Calculated properties

At the RPBE + transition-state theory with r2SCAN vibrations level, HfSi in Pnma, No. 62 (0.2 atomic percent excess silicon) (remark: the same calculation in r2SCAN missed its lab check on diffusion in compounds; a lower path may exist) shows a Arrhenius activation energy at 300 °C of the net-transport (not tracer) diffusivity of Hf (along c) of 3.30 eV, a log10 of the net-transport (not tracer) diffusivity of Hf in cm²/s at 100 °C (along c) of -49.6, a log10 of the net-transport (not tracer) diffusivity of Hf in cm²/s at 300 °C (along c) of -34.1 and a log10 of the net-transport (not tracer) diffusivity of Hf in cm²/s at 400 °C (along c) of -29.8.
At the HSE06 level, hydrogen interstitial defect in a-In-Zn-O, In/Zn = 1/2 (sample #6 (156 atoms), Fermi level at the CBM, relative to ½H2) (remark: a learned potential made the glass; not checked against measurements) shows a formation energy at the most stable site (charge +1) of -1.18 eV and a formation energy at the most stable site (charge -1, counting only the hydride at -1) of 0.72 eV.